DFT results

formula & symmetry & method & average electron effective mass [m_e] \\
\hline
CdZn5SSe5 & P3m1 & PBEsol & 0.10 \\